1. a-SiO₂ with an OH site density of 4.1 sites/nm², bis(ethylcyclopentadienyl)ruthenium adsorbed on a full inhibitor layer of 2,2,6,6-tetramethyl-3,5-heptanedione (enol) (bound by Hthd + OH* → C11H19O2* + H2O; 1.4 per nm²), less one molecule per cell,, 1.45 nm² surface unit cell, gas-phase pressure of 10 Pa: transition-state theory on HSE06-D3(BJ)//r²SCAN+rVV10 (remark: not checked against measurements; one patch of a glass that a learned potential made; the slab has a lower form; with estimated vibrations) lg θeq for molecular adsorption at 250 °C, with no reactions considered -4.8
2. amorphous Al2O3 with 7.2 OH per nm², Mo(CO)6 adsorbed on a full inhibitor layer of butyl(dimethylamino)dimethylsilane (bound by SiMe2(nBu)(NMe2) + H* → SiC6H15* + C2H7N; 2.7 per nm²), less one molecule per cell,, 1.11 nm² cell, gas at 10 Pa: transition-state theory on r²SCAN+rVV10 (remark: not checked against measurements; one patch of a glass that a learned potential made; the reference layer relaxed to a lower form; the slab has a lower form; with estimated vibrations) lg θeq for molecular adsorption at 250 °C, with no reactions considered -8.8
3. bare Ru(0001), (cyclopentadienyl)trimethoxohafnium adsorbed on a full inhibitor layer of acetylacetone (enol) (bound by Hacac → C5H7O2* + ½ H2; 2.5 per nm²), less one molecule per cell,, 1.57 nm² cell, gas at 10 Pa: transition-state theory on optB88-vdW//r²SCAN+rVV10 (remark: not checked against measurements; with estimated vibrations) lg θeq for molecular adsorption at 250 °C, with no reactions considered -7.5
4. clean Cu(111), bis(dimethylamino)dimethylsilane adsorbed, 0.88 nm² surface unit cell, gas-phase pressure of 10 Pa: transition-state theory on rev-vdW-DF2//r²SCAN+rVV10 (remark: this method missed its lab check on desorption) lg θeq for molecular adsorption at 250 °C, with no reactions considered -8.8
5. (0001) face of beta-Si₃N₄ carrying 6.0 silicon-hydrogen bonds and 6.0 NH groups per square nanometre, butanethiol adsorbed, 1.50 nm² surface unit cell, gas-phase pressure of 10 Pa: transition-state theory on HSE06-D3(BJ)//r²SCAN+rVV10 (remark: not checked against measurements) lg θeq for molecular adsorption at 250 °C, with no reactions considered -6.9
6. clean W(110), MoCl5 adsorbed on a full inhibitor layer of p-toluidine (bound by toluidine → C7H8N* + ½ H2; 2.0 per nm²), less one molecule per cell,, 1.48 nm² surface unit cell, gas-phase pressure of 10 Pa: transition-state theory on optB88-vdW//r²SCAN+rVV10 (remark: not checked against measurements; with estimated vibrations) lg θeq for molecular adsorption at 400 °C, with no reactions considered 0.0
7. clean Mo(110), tricarbonyl(trimethylenemethane)ruthenium adsorbed on a full inhibitor layer of butylphosphonic acid (bound by BuPO3H2 → PC4H10O3* + ½ H2; 5.9 per nm²), 1.54 nm² surface unit cell, gas-phase pressure of 10 Pa: transition-state theory on optB88-vdW//r²SCAN+rVV10 (remark: not checked against measurements; with estimated vibrations) lg θeq for molecular adsorption at 250 °C, with no reactions considered -10.2